Calculations on Ge₇Si₅ [Cm] (strained +1.5% in shear between [001] and [010]) with GFN1-xTB (tight binding) yield an energy relative to the unstrained cell of 0.571 meV/atom and a shear stress of 0.523 GPa.

With r²SCAN, we obtain for AgTlS₂ [I4̄m2] a density of states within about 0.2 eV of the Fermi level of 0.748 states/eV per atom and a mean Fermi velocity of 4.051 10⁵ m/s.